formula; functional; segregation energy from the bulk [eV]; shift of the electron barrier [eV]
B-for-Si substitution at plane 5, site 2 (4-fold coordinated by Si) in a-Ti0.50Si0.50-on-Si contact sample 5; HSE06 + spin-orbit coupling; -0.73; 0.965